Calculated properties

HSE06 gives a pair made of substitutional tin on the gallium site and a native oxygen interstitial in β-Ga2O3 [C2/m, no. 12] (charge 0, spin 1/2, on the Ga site with 6 O at a mean 2.00 Å, about C1 symmetry, nucleus: Ga with 5 O at 1.83 to 2.22 Å, 2.22 Å from the atom with the most spin) (remark: this charge is never the stable one; the isotropic part lacks core polarization) an A_iso(⁶⁹Ga) of -66.7 MHz and a b(⁶⁹Ga) (axial hf term, A∥ = a + 2b) of -1.68 MHz.
r2SCAN on HSE06 geometries gives Sn on Hf's site next to W on Hf's site in monoclinic HfO2 [P21/c] (charge 0, spin 1, about C1 symmetry, nucleus: W with 7 O at 2.02 to 2.19 Å, part of the defect and with the most spin) a spin density integrated over the atom's Voronoi cell of 1.460 electrons.
RPBE ΔSCF on r2SCAN+rVV10 geometries predicts that a C atom (bonded to 2 H, N and C) of intact adsorbed (3-aminopropyl)triethoxysilane on Ru(0001)-p(2×2)-O (θ = 1/4, hcp sites) (surface coverage 0.57 nm⁻²) (remark: its lab check passed, but had no case like this) has an E_B(C 1s) (E_F = 0, calibrated to one experimental line) of 285.92 eV.
r2SCAN+rVV10 predicts that initially bare Ag(100), after adsorbing 24.1 F per nm² (1.33 nm² cell) (remark: a rebuilt layer, which a real surface needn't reach; from a provisional projection) has an average ICOHP of the intact Ag–Ag back bonds before surface modification, for a lifted surface Ag that binds 3 added F of -0.63 eV and a post-modification mean ICOHP of intact back-bonds to Ag, for lifted surface Ag bonded to 3 added F of -0.56 eV.
r2SCAN+rVV10 predicts that the reaction W-O + HF → W-F + H-O of one molecule with one W-O bond in amorphous WO3 network (site selected as typical, W–O distance 1.93 Å, first shell of 6 O for the attacked W and 2 W for the leaving O, W–O–W = 109°) (remark: this method missed its lab check on reaction energies; a learned potential made the glass; its cells are open ones, with large voids; the search is unsure in glasses with a metal; the attacked bond doesn't fully break) has a Δ_rE relative to the infinitely separated molecule and glass, negative if exoergic of -0.39 eV.
r2SCAN+rVV10 gives the reaction O-SnMe(NMe2)2* + NH3 → O-SnMe(NH2)(NMe2)* + HNMe2 (co-reactant's ligand exchange; following O-H* + SnMe(NMe2)3 → O-SnMe(NMe2)2* + HNMe2; the grafted Sn is bonded to one O of the surface) on α-cristobalite SiO2(101) with 4.9 single silanols per nm² (1.63 nm² cell) a length of the newly formed Sn–N bond in the product of 2.04 angstrom and a length of the newly formed H–O bond in the product of 0.99 angstrom.
RPBE on rescaled r2SCAN geometries gives one carbon atom introduced into the amorphous Ti47N33O20 structure (averaged over supercells, no ZPE correction) (remark: not checked against measurements; a site's energy may be too low, if the glass itself settled; a most stable site has a host atom moved to another place, and a lower one may have been missed; an unconverged hop may be higher; the chain of hops may not join up in DFT; for H in metallic glasses such barriers are mostly above the measured ones; a learned potential made the glass) a diffusion activation energy E_D of 4.11 eV.
G0W0@ωB97X-D3(BJ)//ωB97X-D3(BJ) predicts that gaseous InCl2(AsH3) (name: (arsine)dichloroindium) (remark: not checked against measurements) has an ionisation energy of occupied level 13, counted from the highest, degenerate levels grouped of 22.1 eV, an ionisation energy of occupied level 14, counted from the highest, degenerate levels grouped of 23.5 eV, an ionisation energy of occupied level 15, counted from the highest, degenerate levels grouped of 23.9 eV, an ionisation energy of occupied level 16, counted from the highest, degenerate levels grouped of 25.0 eV, an ionisation energy of occupied level 17, counted from the highest, degenerate levels grouped of 25.0 eV and an ionisation energy of occupied level 18, counted from the highest, degenerate levels grouped of 25.2 eV.
r2SCAN-D4//ωB97X-D3(BJ) gives the entrance complex for the Ga(C2H4)(C2H5)2 + OH abstraction channel of the gas-phase O + Ga(C2H5)3 reaction (2S+1 = 3) (remark: not checked against measurements) an enthalpy at 298 K with respect to the infinitely separated reactants of -190.4 kJ/mol.
HSE06 on r2SCAN geometries predicts that a Ga atom (bonded to 4 O at 1.85 to 1.87 Å) in amorphous In-Ga-Zn oxide (In:Ga:Zn = 1:1:2) (defect-free, quenched sample 7) (remark: such values missed their lab check; a learned potential made the glass) has a C_Q(⁷¹Ga) of -6.6 MHz.
rev-vdW-DF2 gives the CH4 adsorbate on Ir(100) (remark: this method missed its lab check on binding energies) a Gibbs adsorption energy within the harmonic approximation at 200 °C and 10 Pa of 0.65 eV, a Gibbs adsorption energy within the harmonic approximation at 300 °C and 10 Pa of 0.80 eV and a Gibbs adsorption energy within the harmonic approximation at 400 °C and 10 Pa of 0.95 eV.
r2SCAN+rVV10 gives the reaction OH* + NH3 → NH2* + H2O (surface group's replacement) on hydroxylated anatase TiO2(001), with 4.7 terminal OH per nm² (1.28 nm² cell) a zero-point vibrational contribution to the activation energy out of the adsorbed precursor state of -0.08 eV, a ZPE correction to the apparent activation barrier, measured from the separated reactants of 0.06 eV, a change in the pre-reaction adsorption energy on including ZPE of 0.13 eV and a ZPE correction to the reaction energy, separated reactants → separated products of -0.04 eV.
PBE0-D3(BJ)/SMD//B3LYP-D4 gives aqueous Si-O scission with HF as the etching species (SiF3-OSiH3 cluster for SiO2) (4 added explicit waters, c(etchant) = 1 mol/L, along the associative path) (remark: this method missed its lab check) a ΔG of the reactant complex vs. separated reactants (25 °C) of 25.7 kJ/mol, a relative Gibbs energy of intermediate 1 (adduct, 25 °C, separated reactants = 0) of -0.5 kJ/mol, a Gibbs energy of the Si–O bond-forming transition state (TS2) at 25 °C measured from the reactants at infinite separation of 21.3 kJ/mol, a second-intermediate free energy referenced to the free reactants (adduct, 25 °C) of 15.5 kJ/mol, a ΔG(INT3, adduct) vs. separated reactants at 25 °C of 5.6 kJ/mol and a Gibbs free energy of the fourth transition state (Si-O bond cleavage) relative to the separated reactants at 25 °C of 26.6 kJ/mol.
HSE06 gives a pair made of substitutional hafnium on the aluminum site and substitutional hafnium on the aluminum site in theta-Al2O3 (charge +1, spin 1/2, on the Al site with 6 O at a mean 1.93 Å and the Al site with 6 O at a mean 1.93 Å, about Cs symmetry, nucleus: Al with 6 O at 1.83 to 2.05 Å, 3.15 Å from the atom with the most spin) (remark: the isotropic part lacks core polarization) a smallest-magnitude principal component of A(²⁷Al) of 7.64 MHz, a ²⁷Al principal hyperfine constant A_ii (middle in magnitude) of 7.68 MHz and a largest-magnitude principal value of the ²⁷Al hyperfine tensor of 9.13 MHz.
HSE06-D3(BJ)//r2SCAN+rVV10 predicts that the etch step Br2(g) → Br (on 1 N and 1 Si) + Br (on 1 Si) (Br2 breaking its Br-Br bond) on bare β-Si3N4(0001) (1.50 nm² cell) (remark: the surface is metastable, as it has a lower form) has a calculated gap between the highest occupied and lowest unoccupied levels of the thin slab before reaction, including surface states of 3.77 eV, an E_HOMO (slab, before reaction, vs. vacuum) of -6.76 eV, a slab LUMO energy vs. vacuum before the reaction step of -2.99 eV, a calculated gap between the highest occupied and lowest unoccupied levels of the thin slab at the TS, including surface states of 1.16 eV and a calculated band gap of the thin slab with adsorbed products, including surface states of 1.63 eV.
r2SCAN predicts that the polar Pca2₁ phase of HfO2 with 12.5 cat.% Y and compensating vacancies on 3.12% of O sites (film orientation (111), +2% biaxial strain, single quasi-random Hf28Y4O62 supercell, lowest unconstrained path located for switching 32 formula units) (remark: not checked against measurements) has an energy barrier for polarization reversal of 28.9 meV per formula unit.
r2SCAN on r2SCAN+rVV10 geometries predicts that a free film of α-PbO2-type (Pbcn) GeO2 (chemical potential of water -1.0 eV, referenced to the energy of a free H2O molecule at 0 K, from bulk and surface energies alone) (remark: the same calculation in r2SCAN+rVV10 missed its lab check; rough under about 2 nm) has a thickness below which it is more stable than the rutile (P42/mnm) phase (at that phase's density) of 0.63 nm.
PBEsol on rescaled r2SCAN geometries predicts that cleavage through a sheet of Mo on Rh sites in the (111) plane of Rh [Fm-3m] (4.0 Mo per nm² or 1 per 4 primitive cells of the plane, neutral cell, cut between atomic planes 2.19 Å apart) (remark: not checked against measurements; may be of another magnetic state) has a change in rigid work of separation per Mo atom relative to the pure crystal of 0.53 eV, an ideal cleavage strength (rigid separation, estimated at the opening where the r2SCAN stress peaks) of 39.1 GPa and a relative change in peak traction compared with the pure crystal, estimated at the r2SCAN peak opening of 3.3 %.
LAK with a full core hole on r2SCAN geometries predicts that an O atom (of a hydroxyl; neighbours Zn at 2.06 Å (which has 4 O), In at 2.28 Å (5 O), In at 2.38 Å (5 O); H at 0.981 Å; 0.98 Å from the defect) at interstitial H (charge +1; as a hydroxyl; nearest metals Zn at 2.4 Å, In at 2.7 Å, In at 2.7 Å, Zn at 2.9 Å and Zn at 3.0 Å) in amorphous In-Ga-Zn-O (In:Ga:Zn = 2:1:3) (remark: such values missed their lab check; a learned potential made the glass) has a defect-induced shift of the same atom's O K-edge onset of 1.78 eV and a change in oxygen K-edge X-ray absorption centroid energy from that of the same atom without the defect of 0.63 eV.
HISS gives a pair made of substitutional carbon on the arsenic site and a vacancy on the gallium sublattice in ZB AsGa (M_tot = 2 μ_B at q = -2, M_tot = 1 μ_B at q = -3) (remark: the pair isn't bound at some charges; such barriers missed their lab check, and real ones can be far lower) a height of the crossing point above the initial-state minimum in the configuration coordinate diagram, electron capture at q = -2 of 0.14 eV, a non-radiative electron-capture barrier by Marcus theory, starting from charge state -2 of 0.25 eV and a hole capture barrier from Marcus theory (initial charge state -3) of 0.28 eV.
HSE06 (relaxed in HSE06) predicts that N-doped amorphous Ga-Zn-O (one N_O, Ga:Zn = 5:1) (3-fold O site, pre-defect distances 1.81/1.92 Å to Ga and 2.02 Å to Zn) (remark: a learned potential made the glass; not checked against measurements, and a related check on crystals missed; one site in one model) has an effective correlation energy U_eff of 0.01 eV.
HSE06 gives substitutional lithium on the zinc site in sphalerite (SZn) (μ_i = μ_i(pure element) for every species) (remark: a lower state may be missing; not checked against measurements) a defect formation enthalpy with the Fermi energy at midgap of -0.31 eV, a favored charge state for the Fermi level at the gap center of -1 e and a formation energy at the VBM for charge state -1 of 1.38 eV.
optB88-vdW//rev-vdW-DF2 gives SiCl4(ads) on NiSi2(111) with Si termination and a precoverage of 15.6 Si/nm² (1.15 nm² surface supercell) (remark: the same calculation in rev-vdW-DF2 missed its lab check on clean surfaces) a chemisorption or physisorption energy (negative if bound) of -0.46 eV and a change in adsorption energy relative to the clean surface (positive = weaker binding) of 0.05 eV.
r2SCAN+rVV10 gives one H2O molecule in amorphous ZrSiO4 network (at one cell's bottleneck, in a ring of 4 Zr, 2 Si and 6 O atoms, centred 2.03 Å from the nearest atom of the undisturbed glass, closest contact H to O 1.63 Å) (remark: a learned potential made the glass; for the intact gas, which may also react with the glass; a lower path may be missing) a hop distance over the barrier of 2.8 angstrom, a net displacement of the most displaced host atom in the barrier-crossing event of 1.0 angstrom, an energy barrier for that single jump from its higher-energy side at coarser settings of 0.28 eV and a ΔE‡ for that one hop from the deeper to the shallower site (coarser settings) of 2.23 eV.